First-principles data

We ran r2SCAN+U on Li4Ni3Ti3O7(TeO6)(TeO3) [Cm] and found that its incompressibility is 114 GPa.
When Gd6Zn23 [Fm-3m] is calculated with r2SCAN+rVV10, the incompressibility is 85 GPa.